First-principles data

Crystal, Symmetry, Case, Theory, Remark, Result
Ag2SnSTe2, Cmc21, -, hybrid DFT (HSE06), -, E_form -0.23 eV/atom
CoNiInSb, P21, "(100) surface, 4.9 Å film", r2SCAN+SOC, -, net magnetization 0.48 μB/atom
MgGaAs, C2, "(100)-oriented surface, 11.1 Å thick layer", DFT-PBEsol, -, specific surface energy 0.54 J/m²
InMnI₃, -, "slab cut parallel to the (110) plane, ≈8-Å-thick layer, indices in the ordered crystal's lattice basis", hybrid DFT (HSE06), not the ground state, computed band-gap energy 2.86 eV
BaAl₂S₄, Cccm, -, OFR2, -, atomic volume 24.9 Å^3/atom
Co₄NiSi₁₀, I4/mmm, "manganese incorporated on the cobalt sublattice (Mn_Co) (site 1 of 2), doped with 12.5% manganese", DFT-PBEsol, doubtful, total magnetization of the cell 0.627 Bohr magnetons; maximum atom-resolved spin moment 0.494 Bohr magnetons
Gd₇RuI₁₂, R-3, "bromine incorporated on the iodine sublattice (Br_I) (site 2 of 2), doped with 8.33% bromine", DFT-PBEsol, -, cell length a 15.45 angstrom; c-axis lattice parameter 10.70 angstrom; ⟨d⟩ from the doped site to its 3 NNs 2.936 angstrom; relative change in mean atomic volume 0.057 %
Sr₄AuZn₃, Pmm2, "neutral vacant zinc site (Va_Zn) (site 3 of 3), periodic cell with 32 atoms", DFT (r2SCAN), -, density of electronic states g(E) within roughly 0.4 eV on either side of the Fermi level 0.760 states/eV per atom
AgAu₃Cu₂Ga₄, Amm2, -, DFT-PBEsol, doubtful: it relaxed to a cell whose proportions differ from the given one's by over 8%, atomic volume 15.6 Å^3/atom
Nb₃Ru₃GeSi₂, P-62m, -, DFT-PBEsol, -, atomic volume 14.8 Å^3/atom
TaWMo3, I4mm, -, DFT-PBEsol, -, density of electronic states g(E) within roughly 0.4 eV on either side of the Fermi level 0.444 states/eV per atom
BaPdZnAl, R3m, "(11-20)-oriented surface, 6.5 Å thick layer", DFT (LDA), -, density of electronic states g(E) within roughly 0.2 eV on either side of the Fermi level 0.486 states/eV per atom